Calculated properties

With DFT (r2SCAN), we obtain for a 2D sheet of InBiSb2Te6 (remark: doubtful) a valence band maximum below the vacuum level of 5.0 eV.